First-principles data

monoclinic Sb4SSe2Te3 (space group No. 8), 2D form, N = 3 layers
functional: hybrid DFT (HSE06)
computed smallest direct gap: 0.457 eV

triclinic Ga2InAl5P6As2 (space group No. 1), neutral antisite As on the P sublattice (site 6 of 6), 32-atom supercell, referenced to the pure elements
functional: r²SCAN+rVV10
remark: doubtful: it includes the strain energy of another functional's geometry
formation energy: 0.2 eV